Computed values

orthorhombic SnCu2Te3 in #44, +1.6% equibiaxial strain in (001), other strain components zero by HSE12s (remark: doubtful) -> theoretical band gap 0.33 eV
rhombohedral BiAg2LiCl6 in #146 by HSE06 hybrid DFT -> theoretical band gap 4.31 eV